First-principles data

TiNiAgAl (F-43m) was studied in SevenNet-0 (machine-learned potential), where its formation energy equals -0.17 eV/atom.

ZrSn5N8 (R-3m) was studied in PET-OMat-S (machine-learned potential), where its lowest optical phonon at the zone centre (negative if imaginary) equals 87.66 cm⁻¹.

Within DFT (r2SCAN), V3C (Pnma) is found to have a density of states within about 0.4 eV of the Fermi level of 0.754 states/eV per atom, a shear modulus (Hill average) of 77.93 GPa, a Young's modulus (Hill average) of 211.4 GPa, a Poisson's ratio (Hill average) of 0.356, a longitudinal speed of sound in a polycrystal of 7.454 km/s and a transverse speed of sound in a polycrystal of 3.521 km/s.

MgTl2CdF6 (P4/mmm) was studied in DFT (r2SCAN), where its volume equals 15.5 Å³/atom.

Within DFT (PBEsol), K2CdSnI6 (R3) (biaxial ε∥ = +1%, (0001) plane) is found to have a mean electron effective mass of 0.37 m_e.

RbKMoCl4Br2 (C2) was studied in DFT (r2SCAN), where its lattice constant a equals 9.949 Å, its lattice constant b equals 9.988 Å, its lattice constant c equals 7.304 Å, its density equals 3.261 g/cm³, its mean distance to the nearest neighbour equals 2.670 Å and its β of the conventional cell equals 132.9 °.

ScIn2S4 (Imma) (strained +1.5% in shear between [100] and [001]) was studied in DFT (r2SCAN), where its mean distance to the nearest neighbour equals 2.571 Å, its shortest distance from S to its first shell of neighbours equals 2.539 Å and its longest distance from S to its first shell of neighbours equals 2.678 Å.

Ba3Y2MoO9 (P-3m1) was studied in DFT (PBEsol), where its formation energy equals -2.99 eV/atom.

Within DFT (PBEsol), TaTcIrAl (P4/nmm) is found to have a volume of 14.7 Å³/atom.

MnCo3Ga2 (P-3m1) (at 3 GPa) was studied in OFR2, where its density of states within about 0.4 eV of the Fermi level equals 0.615 states/eV per atom, its spin polarisation near the Fermi level equals 34.13 % and its largest spin moment on one atom equals 2.950 μB.

Within DFT (r2SCAN), Co7Au (Fm-3m) (with the lattice vectors of Co7Cu) is found to have a net magnetic moment of 1.59 μB/atom.

Ru3Ir2Ni2 (R-3m) (-1% biaxial strain in the (10-10) plane) was studied in DFT (PBEsol), where its volume equals 12.7 Å³/atom.

Within DFT (PBEsol), Ga4GeSb2Se (I-42m) is found to have an elastic constant C44 of 38.53 GPa, a Poisson's ratio (Hill average) of 0.259, a longitudinal speed of sound in a polycrystal of 4.188 km/s, a transverse speed of sound in a polycrystal of 2.388 km/s and an elastic Debye temperature of 266.4 K.

2H-tungsten telluride was studied in DFT (r2SCAN) (remark: doubtful: it includes the strain energy of another functional's geometry), where its formation energy equals -0.08 eV/atom. In experiments on WTe2 (Pmn21), the formation enthalpy is -0.131 eV/atom (single crystal, 298.15 K, fluorine combustion calorimetry).

Within hybrid DFT (HSE06), HfV3O6 (R-3) (under biaxial strain of -2.4% in the (0001) plane, other dimensions fixed) is found to have a computed smallest direct gap of 2.420 eV and a mean in-plane stress, positive in tension of -9.545 GPa.

Within DFT (r2SCAN), HfTi2Cr2N5 (R3m) (R3m order with 10% unlike pairs) (remark: not the ground state; doubtful) is found to have a formation energy of -1.43 eV/atom.

Within MS-B86bl, Ba4PTe2Br (I4/mmm) is found to have a mean electron effective mass of 0.41 m_e.

Within MVS, Co3IrGe4 (C2/m) is found to have a computed band gap of 0.00 eV.

InBi2 (P6/mmm) was studied in SevenNet-0 (machine-learned potential), where its formation energy equals 0.01 eV/atom.

MgLi2PbS4 (I-42m) was studied in DFT (r2SCAN), where its lowest optical phonon at the zone centre (negative if imaginary) equals 95.91 cm⁻¹.

Within DFT (r2SCAN), Li3BrI2 (Imm2) is found to have a mean electron effective mass of 0.38 m_e.

InGa2AlP4 (P-42m) was studied in SOGGA11, where its shear modulus (Hill average) equals 35.60 GPa, its Young's modulus (Hill average) equals 93.07 GPa, its elastic constant C11 equals 111.4 GPa, its elastic constant C12 equals 63.93 GPa and its elastic constant C13 equals 64.10 GPa.

Within SevenNet-l3i5 (machine-learned potential), CuFeCl3I (P1) (remark: not the ground state) is found to have a shear modulus (Hill average) of 3.90 GPa, a Young's modulus (Hill average) of 9.86 GPa, a Poisson's ratio (Hill average) of 0.265, a longitudinal speed of sound in a polycrystal of 1.991 km/s, a transverse speed of sound in a polycrystal of 1.125 km/s and an elastic Debye temperature of 117.7 K.

Within hybrid DFT (HSE06), ScPt6Bi (P4/mmm) is found to have a density of states within about 0.2 eV of the Fermi level of 0.224 states/eV per atom.